Simulation summary

Crystal; Symmetry; Case; Functional; Remark; Result
cubic perovskite BaMoO₃; -; under an applied pressure of 10 GPa; GGA-PBE; without LO-TO splitting; highest optical phonon frequency at Γ 589 1/cm
TaMoC2; P4/mmm; -; optB88-vdW; -; mean atomic volume 10.9 Å3/atom
orthorhombic Sr₂PdO₃; Immm, orthorhombic; (001)-plane biaxial strain: +2.4%; PET-OMat-S (machine-learned potential); -; "total energy per atom referenced to zero strain 10.73 meV atom⁻¹; mean biaxial stress (tension positive) 4.348 GPa"
SnSi7C8; P3m1; -1.2% biaxial strain in the (0001) plane; r2SCAN meta-GGA; -; "lattice parameter a 3.101 Å; c-axis lattice parameter 20.69 Å; density ρ 3.965 g/cm³; mean nearest-neighbour (NN) spacing 1.891 Å; smallest first-neighbour distance of carbon 1.835 Å; distance from carbon to the furthest atom in its first coordination sphere 2.032 Å"
monoclinic ZrTi₃O₈; Cm, monoclinic; under an applied pressure of 10 GPa; r2SCAN meta-GGA; doubtful; electron effective mass 2.06 mₑ
rhombohedral In₃AlP₄; R3m, rhombohedral; -; GGA-PBEsol; -; "density ρ 4.269 g/cm³; mean nearest-neighbour (NN) spacing 2.472 Å; lattice parameter a 4.083 Å; c-axis lattice parameter 40.03 Å; average distance from the P site to its 4 nearest neighbors 2.502 Å"
hexagonal MoSeTe; P6₃mc, hexagonal; (0001)-plane biaxial strain: +1.6%; PBE+D3(BJ); -; "total energy per atom referenced to zero strain 5.902 meV atom⁻¹; mean biaxial stress (tension positive) 2.820 GPa"
SrSn3O4; -; sheet; PBE+D3; doubtful; electron affinity (EA) 2.67 eV
GeZnO2; P3m1; -; rev-vdW-DF2; -; calculated Eg 0.25 eV
orthorhombic Hf₂ZrO₆; Immm, orthorhombic; -; GGA-PBE; -; "lattice parameter a 3.597 Å; lattice parameter b 5.088 Å; c-axis lattice parameter 10.79 Å; density ρ 9.150 g/cm³; mean nearest-neighbour (NN) spacing 2.197 Å"
hexagonal Dy₂La₃CoPb₃; P6₃/mcm, hexagonal; -; GGA-PBE; -; "lattice parameter a 9.541 Å; c-axis lattice parameter 6.842 Å"
trigonal PdNiIn₂Sn₄; P3̄m1, trigonal; -; vdW-DF-C09; -; softest optical mode frequency at q = 0 (negative if unstable) 40.67 1/cm